First-principles data

Calculations on monoclinic AsPtS2Y4 (P2/m) with r2SCAN yield a wavelength of the reflectance dip of 650 nm and a reflectance at the dip of 21 %. With r2SCAN, we obtain for tetragonal Al7La2Rh (P-4m2) a wavelength of the reflectance dip of 410 nm and a reflectance at the dip of 51 %. With r2SCAN, we obtain for orthorhombic Ca5Mg6Sr (Cmmm) a wavelength of the reflectance dip of 400 nm and a reflectance at the dip of 53 %. Calculations on tetragonal Pd2RhSc (P4/mmm) with r2SCAN yield a wavelength of the reflectance dip of 600 nm and a reflectance at the dip of 46 %. Calculations on monoclinic ruthenium diselenide (RuSe2) (C2/m) with r²SCAN+rVV10 yield a wavelength of the reflectance dip of 390 nm and a reflectance at the dip of 44 %. Calculations on NiCu5Zn6 (Immm) with r2SCAN yield a wavelength of the reflectance dip of 440 nm and a reflectance at the dip of 31 %. With r2SCAN, we obtain for orthorhombic titanium nickel tin (TiNiSn) (Pnma) a wavelength of the reflectance dip of 480 nm and a reflectance at the dip of 43 %. With r²SCAN+U, we obtain for Mn2Am2O7 (Fd-3m) a wavelength of the reflectance dip of 660 nm and a reflectance at the dip of 10 %. With r2SCAN, we obtain for Ca4Zn3Al (R-3m) a wavelength of the reflectance dip of 630 nm and a reflectance at the dip of 47 %. With r2SCAN, we obtain for hexagonal GaNi2Ta (P6_3/mmc) a wavelength of the reflectance dip of 420 nm and a reflectance at the dip of 50 %. With r2SCAN, we obtain for rhombohedral Ga4Ni3Pt (R3) a wavelength of the reflectance dip of 700 nm and a reflectance at the dip of 50 %. Calculations on hexagonal C2GeMo4Sn (P-6m2) with r2SCAN yield a wavelength of the reflectance dip of 410 nm and a reflectance at the dip of 42 %. With r2SCAN, we obtain for VCrFeAl (F-43m) a wavelength of the reflectance dip of 480 nm and a reflectance at the dip of 52 %. With r2SCAN, we obtain for tetragonal CoTi2V2 (I4/mmm) a wavelength of the reflectance dip of 410 nm and a reflectance at the dip of 51 %. With r2SCAN, we obtain for monoclinic CuZn2 (C2/m) a wavelength of the reflectance dip of 570 nm and a reflectance at the dip of 44 %. Calculations on monoclinic Ca2GeRhSn (C2/m) with r2SCAN yield a wavelength of the reflectance dip of 650 nm and a reflectance at the dip of 42 %. Calculations on SrLa3Rh8 (R3m) with r2SCAN yield a wavelength of the reflectance dip of 480 nm and a reflectance at the dip of 49 %. Calculations on tetragonal CaGa2Mg2 (I4/mmm) with r2SCAN yield a wavelength of the reflectance dip of 440 nm and a reflectance at the dip of 42 %. With r2SCAN, we obtain for orthorhombic Ga2YZn (Cmcm) a wavelength of the reflectance dip of 700 nm and a reflectance at the dip of 56 %. Calculations on tetragonal NiRh4TiZn2 (P4/mmm) with r2SCAN yield a wavelength of the reflectance dip of 690 nm and a reflectance at the dip of 58 %. Calculations on tetragonal PtSi2SrZn (I-4m2) with r2SCAN yield a wavelength of the reflectance dip of 690 nm and a reflectance at the dip of 34 %. Calculations on Ir2Si (Fm-3m) with r2SCAN yield a wavelength of the reflectance dip of 440 nm and a reflectance at the dip of 36 %. Calculations on Cr2Mn3Ga (P4/mmm) with r2SCAN yield a wavelength of the reflectance dip of 510 nm and a reflectance at the dip of 42 %. With r²SCAN+rVV10, we obtain for monoclinic Ba2P2Pd (C2/m) a wavelength of the reflectance dip of 560 nm and a reflectance at the dip of 29 %. With r2SCAN, we obtain for hexagonal NbS2Sn (P-6m2) a wavelength of the reflectance dip of 460 nm and a reflectance at the dip of 42 %. With r2SCAN, we obtain for rhombohedral B2CLa (R-3m) a wavelength of the reflectance dip of 420 nm and a reflectance at the dip of 34 %. With r2SCAN, we obtain for orthorhombic Ba2PtRhSn4 (Amm2) a wavelength of the reflectance dip of 490 nm and a reflectance at the dip of 39 %. With r2SCAN, we obtain for tetragonal AgCTiZr2 (P4/mmm) a wavelength of the reflectance dip of 670 nm and a reflectance at the dip of 45 %. Calculations on cubic AgBaSr3 (Pm-3m) with r2SCAN yield a wavelength of the reflectance dip of 450 nm and a reflectance at the dip of 43 %. Calculations on tetragonal AgSi3Sr2Zn4 (P-4m2) with r2SCAN yield a wavelength of the reflectance dip of 740 nm and a reflectance at the dip of 40 %. Calculations on orthorhombic La3Pt4Sn4 (Immm) with r2SCAN yield a wavelength of the reflectance dip of 450 nm and a reflectance at the dip of 36 %. With r2SCAN, we obtain for BaAgAl6 (P4/mmm) a wavelength of the reflectance dip of 750 nm and a reflectance at the dip of 48 %.